Formula & Theory & Result \\
\hline
VV⁰ defect in cubic SiC strained by (+1.5, +1.5, 0)% with isotopic abundances of 2.7% for ¹³C and 0.8% for ²⁹Si & our DFT code (PBE, 216 sites) and PyCCE & isotropic ¹³C HFCC at C1 48.9 MHz; expected number of nuclear memories per defect 0.499; T2* 1.46 µs \\
NV⁻ in diamond with cap Si and back Si at (0, 0, −1)% strain, 1.15% ¹³C and 10% ²⁹Si & VASP (HSE06) and PyCCE & isotropic ¹³C HFCC at C1 124 MHz; expected number of nuclear memories per defect 0.504; T2* 2.14 µs \\
NV⁻ defect with one side germanium atom in cubic SiC strained by (−2, −2, 0)% and containing 2.4% carbon-13 and 4.7% silicon-29 & VASP (PBE) and PyCCE & isotropic ¹³C HFCC at C1 66.1 MHz; expected number of nuclear memories per defect 0.607; T2* 1.66 µs; transverse relaxation time T2 1.12 ms \\